Computed values

monoclinic HfO2 [P21/c], interstitial O next to interstitial O, charge -1, spin 1/2, about C1 symmetry, nucleus: Hf with 8 O at 2.06 to 2.31 Å, 2.09 Å from the atom with the most spin
functional: HSE06
remark: this charge is never the stable one; the isotropic part lacks core polarization
principal ¹⁷⁷Hf hyperfine value (smallest in size): -27.2 MHz
principal ¹⁷⁷Hf hyperfine value (middle in size): -27.7 MHz
principal ¹⁷⁷Hf hyperfine value (largest in size): -29.3 MHz